low-cristobalite SiO2(101) (single-silanol coverage: 4.9 nm⁻²), band of the O-H stretch of OH bonded to Hf (one mode per cell) at the reacting site before the step O-HfCl2(OH)* + H2O → O-HfCl(OH)2* + HCl (earlier: HfCl4 binds at O-H and loses Cl as HCl, then H2O replaces the grafted group's Cl with OH, releasing HCl), 1.6 nm² supercell by PBEsol (remark: not checked against measurements; rough, from few k-points) => IR intensity per cell summed over both in-plane directions 72 km/mol